Simulation summary

Q: What does r2SCAN+U give for Cs12Fe2Mo3O18 (space group Cm)?
A: The magnetic moment per atom is 0.00 μ_B/atom.

Task: estimate the r2SCAN+U result for TlFe(SO4)2 (space group C2/m).
Answer: magnetic moment per atom 0.00 μ_B/atom

Task: estimate the HSE06+D3 result for InSiTe3 (space group #148).
Answer: magnetic moment per atom 0.00 μ_B/atom

Task: estimate the r2SCANh result for F6GeLiNa (space group #150).
Answer: magnetic moment per atom 0.00 μ_B/atom

Task: estimate the DFT (r2SCAN) result for Na2Rh3Se6 (sodium rhodium selenide) (space group #12).
Answer: magnetic moment per atom 0.00 μ_B/atom

Task: estimate the DFT (LDA) result for potassium hexafluorobismuthate(V) (space group #163).
Answer: magnetic moment per atom 0.00 μ_B/atom

Q: What does r2SCAN+U+rVV10 give for PbFeBr4 (lead iron bromide) (space group #12)?
A: The magnetic moment per atom is 0.00 μ_B/atom.

Q: What does DFT (r2SCAN) give for cubic perovskite potassium vanadium trifluoride?
A: The magnetic moment per atom is 0.00 μ_B/atom.

Task: estimate the DFT (PBE) result for Ti2Co2GeSb (space group I-42d).
Answer: magnetic moment per atom 0.00 μ_B/atom

Q: What does DFT (r2SCAN) give for CdSeO4·H2O (space group #14)?
A: The magnetic moment per atom is 0.00 μ_B/atom.

Q: What does DFT (r2SCAN) give for Pb2TiTcO6 (lead titanium technetium oxide) (space group #74)?
A: The magnetic moment per atom is 0.20 μ_B/atom.

Task: estimate the hybrid DFT (HSE06) result for Sr2CrVO6 (strontium chromium vanadium oxide) (space group #225).
Answer: magnetic moment per atom 0.00 μ_B/atom